Task: estimate the r2SCAN+rVV10 result for the etch step (*O)3Si(OH) + HF(g) + NH3(g) → (*O)2SiF(OH) + *OH + NH3(g) (HF breaking the Si-O back bond, with NH3 as the proton's relay) on hydroxylated α-cristobalite SiO2(101) surface with a single-silanol density of 4.9 OH/nm² (A = 1.63 nm² per surface cell) (remark: the saddle covers only a later part of the step).
Answer: Si-F distance at the transition state (a bond that the reaction forms) 1.59 Å, N-H distance at the transition state (a bond that the reaction forms) 1.02 Å, O-H distance at the transition state (a bond that the reaction forms) 1.04 Å, F-H distance at the transition state (a bond that the reaction breaks) 3.40 Å, N-H distance at the transition state (a bond that the reaction breaks) 1.58 Å and Si-O distance at the transition state (a bond that the reaction breaks) 2.32 Å

Q: What does r2SCAN+rVV10 give for the etch step (*Si)2Si(OH)2 + HF(g) → (*Si)SiF(OH)2 + *SiH (HF breaking the Si-Si back bond; once the site has reacted with 1 H2O) on Si(100)-(2×1), with one H on each dimer atom (1.18 nm² cell)?
A: The Si-F distance at the transition state (a bond that the reaction forms) is 2.01 Å, the Si-H distance at the transition state (a bond that the reaction forms) is 1.74 Å, the F-H distance at the transition state (a bond that the reaction breaks) is 1.25 Å, the Si-Si distance at the transition state (a bond that the reaction breaks) is 2.70 Å and the lower bound on the transition state's imaginary frequency is 872 cm-1.

Task: estimate the r2SCAN+rVV10 result for the etch step (*N)2SiF2 + CH3F(g) → (*N)SiF3 + *N(CH3) (CH3F breaking the Si-N back bond; once the site has reacted with 1 HF) on amorphous Si3N4 surface bearing 4.3 fluorine atoms and 4.3 NH groups per square nanometer (reacting Si: initial d(Si-F) = 1.58, 1.58 Å, d(Si-N) = 1.72, 1.74 Å, 1.72 Å bond broken, 1.16 nm² supercell) (remark: one patch of a glass that a learned potential made; one site of one small amorphous model; the surface is metastable, as it has a lower form).
Answer: Si-F distance at the transition state (a bond that the reaction forms) 1.78 Å, N-C distance at the transition state (a bond that the reaction forms) 2.33 Å, F-C distance at the transition state (a bond that the reaction breaks) 1.99 Å, Si-N distance at the transition state (a bond that the reaction breaks) 1.82 Å and lower bound on the transition state's imaginary frequency 498 cm-1

Q: What does r2SCAN+rVV10 give for the etch step (*C)3SiF + HF(g) → (*C)2SiF2 + *CH (HF breaking the Si-C back bond) on 4H-SiC(0001) slab whose top-layer Si atoms are each capped with a single H (0.98 nm² slab model) (remark: on the hexagonally stacked one of this polytype's two terraces)?
A: The Si-F distance at the transition state (a bond that the reaction forms) is 1.86 Å, the C-H distance at the transition state (a bond that the reaction forms) is 1.38 Å, the F-H distance at the transition state (a bond that the reaction breaks) is 1.13 Å, the Si-C distance at the transition state (a bond that the reaction breaks) is 2.15 Å and the lower bound on the transition state's imaginary frequency is 765 cm-1.

Task: estimate the r2SCAN+rVV10 result for the etch step (*Ge)(*Si)SiF2 + HF(g) → (*Si)SiF3 + *GeH (HF breaking the Si-Ge back bond; once the site has reacted with 1 F2) on 2×1-reconstructed Si0.5Ge0.5(100) surface, one F per dimer atom (starting bonds around one Si of the site, in Å: r(Si–F) = 1.59 and 1.59, r(Si–Si) = 2.34, r(Si–Ge) = 2.38, lateral cell area 1.22 nm²) (remark: one random arrangement of the alloy).
Answer: Si-F distance at the transition state (a bond that the reaction forms) 1.79 Å, Ge-H distance at the transition state (a bond that the reaction forms) 1.89 Å, F-H distance at the transition state (a bond that the reaction breaks) 1.10 Å, Si-Ge distance at the transition state (a bond that the reaction breaks) 2.90 Å and lower bound on the transition state's imaginary frequency 587 cm-1